{"formula": "NH4Cu2Mg2Br7", "sg": "#7", "xc": "DFT-r2SCAN", "magnetic moment [μB/atom]": 0.00}
{"formula": "Y20Zr9N32", "sg": "R32", "xc": "DFT-HSE06", "magnetic moment [μB/atom]": 0.00}
{"formula": "Sr23HgSi8O40", "sg": "#25", "xc": "DFT-r2SCAN", "magnetic moment [μB/atom]": 0.00}
{"formula": "SrMgSi2O6", "sg": "#15", "xc": "DFT-r2SCAN", "magnetic moment [μB/atom]": 0.00}
{"formula": "Sr2BeSiH2", "sg": "#194", "xc": "r2SCAN+rVV10", "magnetic moment [μB/atom]": 0.00}
{"formula": "Fe7Pd3", "sg": "#12", "xc": "DFT-r2SCAN", "magnetic moment [μB/atom]": 2.12}
{"formula": "MgCu2AlSi3AsP8", "sg": "P-4", "xc": "DFT-r2SCAN", "magnetic moment [μB/atom]": 0.00}
{"formula": "Ti2Si2SeS", "sg": "#99", "xc": "DFT-r2SCAN", "magnetic moment [μB/atom]": 0.00}
{"formula": "Mn4GeSi", "sg": "#99", "xc": "DFT-r2SCAN", "magnetic moment [μB/atom]": 0.00}
{"formula": "LaOs2Ge2", "sg": "#139", "xc": "DFT-r2SCAN", "magnetic moment [μB/atom]": 0.00}
{"formula": "Ni12In6TaTe12", "sg": "P21/m", "xc": "r2SCAN+rVV10", "magnetic moment [μB/atom]": 0.00}
{"formula": "Cd2PCl", "sg": "#122", "xc": "HSE06+D3", "magnetic moment [μB/atom]": 0.00}
{"formula": "NaSn2O3(OH)3", "sg": "#8", "xc": "r2SCAN+rVV10", "magnetic moment [μB/atom]": 0.00}
{"formula": "Ta8InBi", "sg": "#107", "xc": "r2SCAN+rVV10", "magnetic moment [μB/atom]": 0.00}
{"formula": "Mg2ZnO3", "sg": "#71", "xc": "DFT-HSE06", "magnetic moment [μB/atom]": 0.00}
{"formula": "Pd8Zn2Se", "sg": "#123", "xc": "DFT-r2SCAN", "magnetic moment [μB/atom]": 0.00}
{"formula": "Tl9GaTi3O12", "sg": "#1", "xc": "HSEsol", "magnetic moment [μB/atom]": 0.00}
{"formula": "Sc2Ti6N7", "sg": "#212", "xc": "DFT-r2SCAN", "magnetic moment [μB/atom]": 0.00}
{"formula": "CsZr12Si12Te7Se5I", "sg": "#38", "xc": "DFT-r2SCAN", "magnetic moment [μB/atom]": 0.00}
{"formula": "La2SmO3I3", "sg": "Cmme", "xc": "DFT-r2SCAN", "remark": "4f moments left out", "magnetic moment [μB/atom]": 0.00}
{"formula": "CaHfN2", "sg": "#166", "xc": "DFT-r2SCAN", "magnetic moment [μB/atom]": 0.00}
{"formula": "Pb4Zr3TiO12 (PZT 75/25)", "sg": "#6", "xc": "DFT-r2SCAN", "magnetic moment [μB/atom]": 0.00}
{"formula": "Co2Pt5Cu", "sg": "I4/mmm", "xc": "DFT-r2SCAN", "magnetic moment [μB/atom]": 0.69}
{"formula": "La2IrTe", "sg": "R-3m", "xc": "r2SCAN+rVV10", "magnetic moment [μB/atom]": 0.00}